## an O vacancy near the interface of amorphous HfO2 on amorphous InGa3Zn2O8, 5.5 Å into the amorphous HfO2 from interface 2, at a site bonded to 4 Hf
HISS results
remark: one site in one model; a nearby site is lower; a lower state of another sort isn't counted; a lower structure may be missing; the same calculation in HSE06 missed its lab check
(+2/+1) charge transition level above the VBM of amorphous InGa3Zn2O8: 3.58 eV

## V_O with added H near the a-Al2O3/a-InGa3Zn2O8 interface, in the amorphous InGa3Zn2O8, 2.6 Å away from interface 1
HISS results
remark: one site in one model; a metastable level in HSE06; the passivant doesn't stay bonded at the defect; the same calculation in HSE06 missed its lab check
(+2/+1) charge transition level above the VBM of amorphous InGa3Zn2O8: 2.30 eV